Calculated properties

r²SCAN gives CrSi2-type WAl2 in P6222 an average volume per atom of 15.2 A^3/atom.
r²SCAN gives Na3Ga2(PO4)2F3 in #63 a formation enthalpy of -2.56 eV per atom.
r2SCAN+rVV10 gives TiNb2S6 in #164 a shear modulus μ of 32 GPa and a modulus of elasticity of 78 GPa.
r2SCANh predicts that Ti4Sn14IrAsO40 in #2 has a calculated E_gap with SO coupling of 1.74 eV, a ρ_calc of 6.68 g/cm³ and an energy above the convex hull of competing phases of 34 meV/atom.
DFT-LDA predicts that Ti4CuAu3 in Pmm2 has an average volume per atom of 15.1 A^3/atom.
revTPSS predicts that AlB2-type VB2 in P6/mmm has a formation enthalpy of -0.81 eV per atom. When VB2 (P6/mmm) is measured, the formation enthalpy is -203.76 kJ/mol (298 K).
r²SCAN gives Ti2Ni7 in #162 a shear modulus μ of 103 GPa and a modulus of elasticity of 267 GPa.
r²SCAN predicts that CaLaGaHfO6 in #7 has a ρ_calc of 7.04 g/cm³, an energy above the convex hull of competing phases of 27 meV/atom and an energy of cohesion of 6.51 eV per atom.
r2SCAN+rVV10 gives the (111) surface of TaIr2AlSb2 in #122 an E_surf of 1.86 J m⁻².
r²SCAN gives the (11-3) surface of Hf9Ta7N24 in #2 an E_surf of 1.32 J m⁻².
r²SCAN predicts that 9R-silicon has a net spin moment of 0.00 μB/atom.
r2SCAN+rVV10 predicts that pyrite-type platinum diarsenide (elements: metals) has a minimum swap energy ΔE_swap over pairs of unlike atoms of 4.57 eV.